Calculated properties

| Formula | Case | Functional | Remark | Result |
|---|---|---|---|---|
| β-Si3N4(0001) with 6.0 OH/nm² and 6.0 NH/nm² | reaction C4H12NSi* + H2O → C4H13NOSi + H* at a full inhibitor layer of bis(dimethylamino)dimethylsilane (bound by SiMe2(NMe2)2 + H* → SiC4H12N* + C2H7N; 2.0 per nm²), in-plane cell area 1.50 nm² | ωB97M-V//r²SCAN+rVV10 | r2SCAN+rVV10 missed its lab check on layers' densities and losses; the slab has a lower form | transition-state energy relative to the adsorbed state 1.52 eV; apparent barrier (transition state vs. separated reactants) 1.22 eV; ΔE, separated reactants → adsorbed products -0.21 eV; ΔE, separated reactants → separated products 0.81 eV; desorption energy of the gaseous by-product 1.03 eV |
| α-cristobalite SiO2(101) at a single-silanol coverage of 4.9 groups/nm² | etch step (*O)SiF3 + H2O(g) → *OH + SiF3(OH)(g) (H2O breaking the last Si-O back bond), A_cell = 1.63 nm² | rev-vdW-DF2//r²SCAN+rVV10 | r2SCAN+rVV10 missed its lab check on barriers | ΔE‡ relative to the adsorbed reactants 1.19 eV; E(TS) − E(separated reactants) 0.66 eV; reverse activation barrier with respect to the adsorbed final state 1.01 eV |
| otherwise hydrogen-terminated Si(001) 2x1 surface with rebonded SB-type steps | reaction SnCl4(g) → SnCl3* + Cl* (dissociative adsorption) at the two atoms of the upper terrace's last dimer (bare Si and bare Si), in-plane supercell area 4.73 nm² | r²SCAN+rVV10 | this method missed its lab check on barriers; a bare dimer is flat rather than buckled in some state; no saddle was found | activation energy relative to the initial point of the path 0.00 eV |
| Ge(001)-(2×1):H | reaction Si (second layer) + Ge (top layer) → Si (top layer) + Ge (second layer) (direct exchange between the top two layers; the two bonded atoms swap places directly, with no adatom or vacancy to help), in-plane supercell area 2.56 nm² | RPBE//r²SCAN+rVV10 | not checked against measurements | E_a 2.56 eV; ΔE‡_rev 2.68 eV |
| bare Ge(111)-(2×2) surface with adatoms | reaction SiH4(g) → SiH3* + H* (dissociative adsorption; SiH3 goes to the Ge rest atom and H to the Ge adatom) at an adatom and the nearest rest atom (bare Ge and bare Ge), in-plane supercell area 1.66 nm² | rev-vdW-DF2//r²SCAN+rVV10 | r2SCAN+rVV10 missed its lab check on barriers | forward reaction barrier from the adsorbed state 0.92 eV; apparent activation energy (TS relative to the separated reactants) 0.68 eV; ΔE‡_rev 1.23 eV; energetic span of the reaction path (largest rise from any state to a later one) 0.92 eV |
| OH-terminated amorphous Al2O3 (7.2 OH nm⁻²) | reaction [C5H7O2]* + Mo(PhEt)2 → [C5H7O2]Mo(PhEt)* + PhEt (Mo(PhEt)2 = bis(ethylbenzene)molybdenum) at a full inhibitor layer of acetylacetone (enol) (bound by Hacac + OH* → C5H7O2* + H2O; 3.6 per nm²), in-plane cell area 1.11 nm² | HSE06-D3(BJ)//r²SCAN+rVV10 | not checked against measurements; crowded by its periodic images; from a constrained structure, not a true saddle; one patch of a glass that a learned potential made; the slab has a lower form; the top may be a constrained point on the way into the layer; the true top may be higher | transition-state energy relative to the adsorbed state 2.80 eV |